Q: What does vdW-DF give for CoPtIr<sub>2</sub>Ge<sub>2</sub>Si<sub>6</sub> in Pm, #6 (remark: doubtful: it includes the strain energy of another functional's geometry)?
A: The ΔH<sub>mix</sub> relative to CoIrGeSi<sub>3</sub> (R3m) and PtIrGeSi<sub>3</sub> (R3m) is 11.55 meV per atom.